K<sub>3</sub>Nd(C<sub>2</sub>O<sub>4</sub>)<sub>3</sub>·3H<sub>2</sub>O (P-1) / r2SCAN+rVV10 / electron effective mass for density of states calculations 13 m_0 / effective conduction band density of states (300 K) 1.1e+21 per cm³ / gap to the next-higher conduction band 0.30 eV / hole effective mass 29 m_0 / density of states effective mass of holes 11 m_0 / effective DOS N<sub>v</sub> (T = 300 K) 9e+20 per cm³
C28H22N8O6 (P-1) / r2SCAN+rVV10 / electron effective mass for density of states calculations 11 m_0 / effective conduction band density of states (300 K) 9e+20 per cm³ / gap to the next-higher conduction band 0.03 eV / density of states effective mass of holes 19 m_0 / effective DOS N<sub>v</sub> (T = 300 K) 2.1e+21 per cm³ / energy offset between the first and second valence bands 0.00 eV
Ba3LaRhO6 (R-3c) / r2SCAN meta-GGA / electron effective mass for density of states calculations 6.5 m_0 / effective conduction band density of states (300 K) 4.1e+20 per cm³ / gap to the next-higher conduction band 0.03 eV / hole effective mass 5.0 m_0 / density of states effective mass of holes 8.6 m_0 / effective DOS N<sub>v</sub> (T = 300 K) 6.3e+20 per cm³
SnAg<sub>2</sub>CaS<sub>4</sub> (I-42m) / r2SCAN+rVV10 / electron effective mass for density of states calculations 0.27 m_0 / effective conduction band density of states (300 K) 3.4e+18 per cm³ / gap to the next-higher conduction band 1.74 eV / hole effective mass 0.98 m_0 / density of states effective mass of holes 1.7 m_0 / effective DOS N<sub>v</sub> (T = 300 K) 5.4e+19 per cm³
WFr<sub>2</sub>Br<sub>6</sub> (Fm-3m) / r2SCAN+U+rVV10 / electron effective mass for density of states calculations 7.2 m_0 / effective conduction band density of states (300 K) 4.8e+20 per cm³ / energy of the next same-spin conduction band above the lowest conduction band 1.00 eV / hole effective mass 4.9 m_0 / density of states effective mass of holes 4.6 m_0 / effective DOS N<sub>v</sub> (T = 300 K) 2.4e+20 per cm³
Sr<sub>6</sub>CaHfB<sub>6</sub>O<sub>18</sub> (R-3) / r2SCAN meta-GGA / electron effective mass for density of states calculations 0.97 m_0 / effective conduction band density of states (300 K) 2.4e+19 per cm³ / gap to the next-higher conduction band 0.09 eV / hole effective mass 8.3 m_0 / density of states effective mass of holes 16 m_0 / effective DOS N<sub>v</sub> (T = 300 K) 1.7e+21 per cm³
Ga<sub>2</sub>NaKI<sub>4</sub> (P2/m) / r2SCAN+rVV10 / electron effective mass for density of states calculations 0.55 m_0 / effective conduction band density of states (300 K) 1e+19 per cm³ / gap to the next-higher conduction band 0.56 eV / hole effective mass 2.0 m_0 / density of states effective mass of holes 2.7 m_0 / effective DOS N<sub>v</sub> (T = 300 K) 1.1e+20 per cm³
Hg<sub>3</sub>Rb<sub>4</sub>F<sub>10</sub> (I4/mmm) / r2SCAN meta-GGA / electron effective mass for density of states calculations 0.55 m_0 / effective conduction band density of states (300 K) 1e+19 per cm³ / gap to the next-higher conduction band 0.70 eV / hole effective mass 1.6 m_0 / density of states effective mass of holes 3.7 m_0 / effective DOS N<sub>v</sub> (T = 300 K) 1.8e+20 per cm³
Ca<sub>4</sub>Te<sub>3</sub>Br<sub>2</sub> (C2/m) / r2SCAN+rVV10 / electron effective mass for density of states calculations 0.83 m_0 / effective conduction band density of states (300 K) 1.9e+19 per cm³ / gap to the next-higher conduction band 0.76 eV / hole effective mass 0.77 m_0 / density of states effective mass of holes 1.2 m_0 / effective DOS N<sub>v</sub> (T = 300 K) 3.3e+19 per cm³
weberite-type GaNiAg<sub>2</sub>F<sub>7</sub> / r2SCAN+U / electron effective mass for density of states calculations 0.51 m_0 / effective conduction band density of states (300 K) 9.3e+18 per cm³ / energy of the next same-spin conduction band above the lowest conduction band 2.13 eV / hole effective mass 30 m_0 / density of states effective mass of holes 23 m_0 / effective DOS N<sub>v</sub> (T = 300 K) 2.8e+21 per cm³
Tl<sub>2</sub>LiCsCl<sub>8</sub> (R32) / r2SCAN+rVV10 / electron effective mass for density of states calculations 0.74 m_0 / effective conduction band density of states (300 K) 1.6e+19 per cm³ / gap to the next-higher conduction band 0.27 eV / hole effective mass 2.8 m_0 / density of states effective mass of holes 4.0 m_0 / effective DOS N<sub>v</sub> (T = 300 K) 2e+20 per cm³
Pu<sub>2</sub>CeCs<sub>3</sub>Se<sub>6</sub> (C2/m) / r2SCAN+rVV10 / electron effective mass for density of states calculations 9.4 m_0 / effective conduction band density of states (300 K) 7.2e+20 per cm³ / energy of the next same-spin conduction band above the lowest conduction band 0.01 eV / energy distance to the bottom of the conduction band of opposite spin 0.75 eV / density of states effective mass of holes 17 m_0 / effective DOS N<sub>v</sub> (T = 300 K) 1.8e+21 per cm³